Simulation summary

the Na-Hg-Bi compound NaHgBi (space group F-43m, #216) was studied in r²SCAN+rVV10, where its theoretical E_gap equals 0.00 eV.